First-principles data

compound & case & theory & electron band mass [m₀] \\
\hline
HP3-silicon(IV) sulfide & at 1.5 GPa & rSCAN & 0.47 \\